Computed values

Q: What does PET-OMAD-S+D3(BJ) (machine-learned potential) give for ordered Sn0.5Ge0.5Sb2Se4 (Cm)?
A: The lowest ω_opt(Γ) (< 0 if imaginary) is 42.15 cm⁻¹.

Task: estimate the r²SCAN0 result for a freestanding sheet of ZnWO4 (zinc tungsten oxide) (C2/c) (1-layer slab).
Answer: calculated energy band gap 6.05 eV